Computed values

Crystal & Symmetry & System & Theory & Remark & Result \\
\hline
NbTa & P4/nmm, #129 & - & PET-OMat-S (machine-learned potential) & - & energy relative to the Fd-3m order -5.335 meV/atom \\
FePtCu & Imm2 & spins up-up-down & PBEsol & - & net moment 0.3 μB/atom \\
SnNbHfS$_6$ & Cm, #8 & - & rev-vdW-DF2 & - & volume 22 Å³/atom \\
GaNBr & C2/m & - & r2SCAN+rVV10 & - & mean electron mass 0.49 m_e \\
CoOsZr$_2$ & R$\bar{3}$m, #166 & under biaxial strain of -1.5% in the (110) plane & PBEsol & not the ground state & lattice constant c 11.16 Å; density 11.03 g/cm³; mean distance to the nearest neighbour 2.736 Å; shortest distance from Os to its first shell of neighbours 2.738 Å; longest distance from Os to its first shell of neighbours 2.790 Å; strain normal to the (110) plane 1.555 % \\
Sn$_2$Ti$_3$Hf & P$\bar{3}$m1, #164 & P$\bar{3}$m1 ordering, 43% unlike pairs & LDA & doubtful: it includes the strain energy of another functional's geometry & energy relative to the P-6m2 order -5.886 meV/atom \\
PbCu$_2$BeTe$_4$ & I$\bar{4}$, #82 & - & PBEsol & - & energy of formation -0.1 eV/atom \\
Ni$_3$PdPt$_2$ & P2/m, #10 & - & LDA & - & density of states within about 0.2 eV of the Fermi level 1.677 states/eV per atom; spin polarisation near the Fermi level -50.11 %; largest spin moment on one atom 0.693 μB \\
Y2Ag2Ga3 & C2/m & - & PET-OMat-S (machine-learned potential) & - & volume 21 Å³/atom \\
MgLaZn2In & F222 & I-4m2 order & PBEsol & - & density of states within about 0.4 eV of the Fermi level 0.589 states/eV per atom \\
IrKS$_2$ & P$\bar{3}$m1, #164 & - & HSE06 & - & calculated smallest direct gap 2.549 eV; shear modulus (Hill average) 44.21 GPa; Young's modulus (Hill average) 111.8 GPa; elastic constant C11 174.8 GPa; elastic constant C12 57.57 GPa; elastic constant C13 37.59 GPa \\
Fe$_2$USi$_2$ & I4/mmm, #139 & under biaxial strain of +2.25% in the (001) plane & r2SCAN & doubtful; without LO-TO splitting & top optical phonon 402 cm-1 \\
CuMo & R$\bar{3}$m, #166 & - & optB88-vdW & - & density of states within about 0.2 eV of the Fermi level 0.735 states/eV per atom; mean Fermi velocity 5.917 10⁵ m/s \\
CrNiF$_5$ & C2/c, #15 & - & AK13 & - & net moment 0.7 μB/atom \\
HfNbZr2Ti4As4 & Amm2 & - & r2SCAN & - & energy of formation -1.0 eV/atom \\
CuAg$_2$CaF$_8$ & I$\bar{4}$, #82 & same cell size and shape as BaAg$_2$CuF$_8$ & LDA & - & net moment 0.0 μB/atom \\
Ag$_2$MgGeTe$_4$ & I$\bar{4}$2m, #121 & - & HSE06 & - & energy of formation -0.4 eV/atom \\
NiRu$_2$OsLa$_2$ & C2/m, #12 & - & r2SCAN & - & energy of formation -0.2 eV/atom \\
PtCdSi & Pnma, #62 & - & PBEsol & - & energy of formation -0.4 eV/atom \\
Al$_3$Ga$_2$Sc$_3$P$_8$ & Cmm2, #35 & under biaxial strain of -1.6% in the (001) plane & LDA & - & mean electron mass 0.32 m_e \\
Zr$_3$HfO$_8$ & P$\bar{4}$m2, #115 & - & LAK & doubtful: it includes the strain energy of another functional's geometry & energy of formation -3.8 eV/atom \\
Co$_4$FeCr$_3$ & P2/m, #10 & - & MEAM (force field) & - & bulk modulus 190 GPa \\
BiGaSe$_2$Te & P3m1, #156 & under biaxial strain of -0.8% in the (0001) plane & r2SCAN & - & density of states within about 0.2 eV of the Fermi level 0.057 states/eV per atom \\
TaMo & Fd-3m & on the lattice of WMo & PET-OMat-S (machine-learned potential) & - & bulk modulus 282 GPa \\